DFT results

[MACE-MPA-0 (machine-learned potential)] cubic SnKCsCl6 (space group #216): lowest zone-center optical phonon frequency (negative if imaginary) = -27.82 cm-1
[HSE06] Ge4Te3Se, freestanding sheet (remark: doubtful: it includes the strain energy of another functional's geometry): ΔE_mix vs. isostructural 2D GeSe and 2D GeTe = 7.258 meV/atom
[PBE] sulvanite-type TaCu3S4, substitutional Sb impurity at the S site (SbS), 1 in 16 (remark: doubtful): net spin magnetic moment per cell = 0.248 Bohr magnetons, maximum local spin moment = 0.031 Bohr magnetons
[SevenNet-0 (machine-learned potential)] orthorhombic Ti4Pb2CaBaO12 (space group #38): transverse wave speed cT in a polycrystalline solid = 2.618 km s⁻¹, ΘD (elastic) = 359.0 K